DD-PBE0 on HSE06 geometries gives a Be–Mn defect pair (BeGa–MnGa) in GaN (charge +1, spin 1, about Cs symmetry, nucleus: Ga with 4 N at 1.93 to 2.01 Å, 3.2 Å from the atom with the most spin, mean of 2 alike) a ⁶⁹Ga quadrupolar coupling constant C$_{Q}$ of 21.6 MHz and a spin density integrated over the atom's Voronoi cell of 0.008 electrons.